Calculated properties

ordered Zr₀.₅Ti₀.₅Si₂ (F222, orthorhombic), +2.4% biaxial strain in the (001) plane | DFT-PBE | longest distance from Si to its first shell of neighbours 3.360 Å | strain normal to the (001) plane -0.850 %
Pb₃Zr₂TiO₉ (Amm2, orthorhombic) | SevenNet-l3i5+D3(BJ) (machine-learned potential) | volume 14.1 Å³ per atom
Mg5ZnO6 (C2/m), +2% biaxial strain in the (001) plane, other dimensions held | DFT-PBE | electron effective mass 0.30 electron masses
Mn₂ZrTiO₆ (R3, rhombohedral) | MACE-MPA-0 (machine-learned potential) | bulk modulus 150 GPa
WMoO₂S₂ (P6̄m2, hexagonal), +2% biaxial strain in the (0001) plane | PBE+D3(BJ) (remark: doubtful) | lattice constant c 11.16 Å
wurtzite aluminium antimonide, -2.25% uniaxial strain along [0001] | GW (G₀W₀@PBE) | calculated smallest direct gap 1.317 eV; vs experimental value: unstrained AlSb (zincblende, F-43m): smallest direct gap = 2.22 eV
hafnium orthosilicate (Cmmm, orthorhombic), +1.2% biaxial strain in the (001) plane | PET-MAD-S 1.6 (machine-learned potential) | lowest optical phonon at the zone centre (negative if imaginary) 157.6 cm⁻¹
HfTiV₂O₈ (Cmm2, orthorhombic) | DFT-PBE | magnetic moment 0.17 μB per atom
TiMoC (P3m1), +1.2% biaxial strain in the (10-10) plane | DFT-PBE (remark: doubtful: the cells may differ in a second way, such as a distortion that only some of them made, so their differences needn't come from the stated change) | density of states within about 0.2 eV of the Fermi level 0.496 states/eV per atom | mean Fermi velocity 2.432 10⁵ m/s | energy relative to the unstrained cell 0.428 meV/atom | mean in-plane stress, positive in tension 2.989 GPa
xenotime-type lutetium orthophosphate | HSE06@PBE | calculated band gap 8.00 eV; vs experimental value: band gap = 8.3 eV
NbZrN₂ (P4/mmm, tetragonal), on the lattice of HfZrN2 | rev-vdW-DF2 (remark: doubtful: the k-mesh, or the interpolation on it, may be too coarse) | density of states within about 0.2 eV of the Fermi level 0.476 states/eV per atom | mean Fermi velocity 7.790 10⁵ m/s
PbSrZr2O6 (P4/mmm) | DFT-r2SCAN | volume 14.4 Å³ per atom
BiSb₃Se₂Te₄ (R3m, rhombohedral) | DFT-HSE06 (remark: doubtful: the gap is so narrow that the bands may be crossed or inverted) | calculated band gap 0.05 eV
ordered CoSi₀.₅Ge₀.₅ (P4/mmm, tetragonal), +1% uniaxial strain along [110] | DFT-PBEsol | volume 11.3 Å³ per atom
Zn₂SnGeO₆ (R3, rhombohedral), -4.5% biaxial strain in the (0001) plane | HSE06@PBE | calculated smallest direct gap 3.099 eV
MgCd3Zn4O8 (P3m1), +1% biaxial strain in the (0001) plane | DFT-PBEsol | strain normal to the (0001) plane -1.071 %
BaSrZr₂O₆ (Pmm2, orthorhombic) | rigid-ion Morse (force field) (remark: doubtful) | volume 14.6 Å³ per atom
ordered InP₀.₄As₀.₆ (Imm2, orthorhombic) | DFT-PBEsol | volume 26.9 Å³ per atom
carborundum (Pmma, orthorhombic) | PBE+D3 | formation energy 0.51 eV per atom; vs experimental value: SiC (β, cubic, F-43m): formation enthalpy = -65.3 kJ/mol (298 K)
MgCdZn₂Se₄ (P3m1, trigonal) | DFT-PBE | electron effective mass 0.10 electron masses
Na4Br3Cl (Pm-3m), at 0.5 GPa | DFT (LDA) | hole mass (harmonic mean over directions) 0.956 m_e
LuBi₂O₄Br (P4/mmm, tetragonal) | PW91 | calculated band gap 1.48 eV
Ba₂Hf₂P₃Cl₃ (P6̄m2, hexagonal) | DFT-PBE | calculated band gap 0.00 eV
cubic Laves phase YIr₂, -1.5% biaxial strain in the (001) plane | DFT-PBEsol | density 15.16 g/cm³ | mean distance to the nearest neighbour 2.763 Å | shortest distance from Y to its first shell of neighbours 3.069 Å | longest distance from Y to its first shell of neighbours 3.230 Å | strain normal to the (001) plane 1.620 %